| Crystal | Symmetry | System | Functional | Remark | Result |
|---|---|---|---|---|---|
| HZO | Pc, #7 | aluminum–tungsten defect pair (AlZr–WHf), an ordered alloy, in its lowest form at each charge | DD-r2SCAN | the supercell may bias an open shell's anisotropy; not checked against measurements | lowest of the three principal elastic dipole components, charge -1, Fermi level pinned to the VBM (positive = lattice dilation) -12.7 eV; second-largest principal value of the elastic dipole tensor Pij at q = -1 with the Fermi level at the valence band edge (positive sign for expansion) -9.9 eV; maximum principal elastic dipole, charge -1, EF − E_VBM = 0 (positive for expansion) 1.4 eV |
| regular Al–O bond near the Al₂SiO₅/GaN(0001) interface | - | 1.4 Å into the amorphous Al2SiO5 from interface 1, the Ga face, (0001), of GaN against Al2SiO5, total charge 0, reaction: Al-O + H2 → Al-H + H-O | r2SCAN+rVV10 | one path at one site in one model; the bonds that change differ from those named; not checked against measurements | forward activation energy 2.60 eV; reverse activation energy 0.56 eV; ΔE = E_final − E_initial 2.04 eV |